{"compound": "CuFeSiO4", "space_group": "Fdd2", "method": "r2SCAN+rVV10", "cell volume per atom [A^3/atom]": 10}
{"compound": "Na3Co2SbO6", "space_group": "C2/m", "method": "r2SCAN+U", "remark": "the magnetic order is undecided", "magnetization M [μB per atom]": 0.5}
{"compound": "Tl2NpF6", "space_group": "Cmcm", "method": "DFT-r2SCAN", "calculated band gap Eg [eV]": 1.6}
{"compound": "ScAg3", "space_group": "Pm-3m", "method": "DFT-r2SCAN", "magnetization M [μB per atom]": 0.0}